Calculated properties

Compound; Case; Method; Remark; Result
reaction Ni(CH2CHCH2)* + H* → Ni* + CH3CHCH2* on Ni/Si-terminated NiSi(010) (axes b < a < c); -; rev-vdW-DF2; this method puts whole depositions too far uphill; ΔE of reaction with adsorbates at infinite separation -0.24 eV
Ge(111) with a monolayer of H (one on each outermost Ge atom); etch step (*Ge)GeI3 + H(g) → *Ge• + GeHI3(g) (H• breaking the last Ge-Ge back bond), supercell cross-section 1.25 nm²; HSE06-D3(BJ)//r2SCAN+rVV10 with a ωB97M-V cluster correction; "not checked against measurements; other bonds change too"; "E(separated products) − E(separated reactants) -0.37 eV; relative energy of the adsorbed product state (separated reactants = 0) -1.06 eV; E_des of the gaseous product 0.69 eV"
the reaction cyclo[CH(SiCl2)CHCHCHCH]* → cyclo[CH(SiCl)CHCHCHCH]* + Cl* on Si/Ti-terminated C54-TiSi2(131) (axes a < b < c); -; r2SCAN+rVV10//rev-vdW-DF2; not checked against measurements; ΔE of reaction with adsorbates at infinite separation -0.50 eV
reaction TaH(NH2)Cp2* → Ta(NH2)Cp2* + H* on N-terminated ε-TaN(10-11); -; r2SCAN+rVV10//rev-vdW-DF2; "this method puts whole depositions too far uphill; an adsorbate's ring lies on the surface, and has nearly left its metal"; ΔE of reaction with adsorbates at infinite separation -0.51 eV
N₂H₄* → 2 NH₂* on F-precovered Rh(111) (11.9 F/nm²); cell cross-section 1.01 nm^2; RPBE//rev-vdW-DF2; "not checked against measurements; the layer rearranges into a higher form than its reference, and a lower one may exist"; ΔE of reaction with adsorbates at infinite separation 1.05 eV
Si(100)-(2×1) slab fully F-capped at the dimers, one F per dimer atom; "etch step (*Si)2SiF2 + Cl(g) → (*Si)SiClF2 + *Si• (Cl• breaking the Si-Si back bond; once the site has reacted with 1 F2), 1.18 nm^2 surface supercell"; HSE06-D3(BJ)//r2SCAN+rVV10 with a CCSD(T) cluster correction; "not checked against measurements; the path was followed in a higher electronic state; without the halogen atom's spin-orbit coupling"; energy of the product relative to the separated reactants -1.92 eV
the reaction SiBrCl2* → SiCl2* + Br* on Mo/Si-terminated tetragonal MoSi2(110); -; r2SCAN+rVV10//rev-vdW-DF2; not checked against measurements; ΔE of reaction with adsorbates at infinite separation -0.31 eV
reaction Al(N(CH3)2)(acac)* → Al(N(CH3)2)* + acac* on Al-terminated Ni2Al3(10-11); acac: acetylacetonate; optB88-vdW//rev-vdW-DF2; this method puts whole depositions too far uphill; ΔE of reaction with adsorbates at infinite separation 0.22 eV